{"formula": "SrLa2HfO6", "sg": "R3", "xc": "r²SCAN", "O 2p PDOS per atom integrated over occupied states": 4.9, "centre of gravity of the occupied O 2p states with respect to the top of the valence band [eV]": -1.40}
{"formula": "PaPdSi (protactinium palladium silicide)", "sg": "P3m1, no. 156", "xc": "r²SCAN", "Pa 6d PDOS per atom integrated over occupied states": 3.1, "centre of gravity of the occupied Pa 6d states with respect to the Fermi energy [eV]": -2.94, "Pa 5f PDOS per atom integrated over occupied states": 1.6, "centre of gravity of the occupied Pa 5f states with respect to the Fermi energy [eV]": -1.22, "Pd 4d PDOS per atom integrated over occupied states": 9.0, "centre of gravity of the occupied Pd 4d states with respect to the Fermi energy [eV]": -4.34}
{"formula": "Sn2H3CPO3Cl2", "sg": "P-1, no. 2", "xc": "r2SCAN+rVV10", "C 2p PDOS per atom integrated over occupied states": 3.6, "centre of gravity of the occupied C 2p states with respect to the top of the valence band [eV]": -4.58, "P 3p PDOS per atom integrated over occupied states": 1.2, "centre of gravity of the occupied P 3p states with respect to the top of the valence band [eV]": -5.85, "O 2p PDOS per atom integrated over occupied states": 5.0, "centre of gravity of the occupied O 2p states with respect to the top of the valence band [eV]": -3.88}
{"formula": "Np2Pt2In intermetallic", "sg": "P4/mbm, no. 127", "xc": "r²SCAN", "Np 6d PDOS per atom integrated over occupied states": 2.3, "centre of gravity of the occupied Np 6d states with respect to the Fermi energy [eV]": -3.11, "Np 5f PDOS per atom integrated over occupied states": 4.1, "centre of gravity of the occupied Np 5f states with respect to the Fermi energy [eV]": -0.89, "Pt 5d PDOS per atom integrated over occupied states": 8.8, "centre of gravity of the occupied Pt 5d states with respect to the Fermi energy [eV]": -3.67}